First-principles data

Task: estimate the r²SCAN+rVV10 result for Bi2O3 (Fd-3m).
Answer: magnetic moment 0.00 μB/atom

Q: What does r²SCAN+D4 give for Y2Ge2Te5 (No. 164)?
A: The atomic volume is 31.2 Å³/atom.

Task: estimate the DFT-HSE06 result for Ge7Se12Cl4 (P-4).
Answer: theoretical minimum direct energy gap 2.77 eV

Task: estimate the DFT-HSE06 result for BaLa2O4 (No. 227).
Answer: theoretical band gap 4.83 eV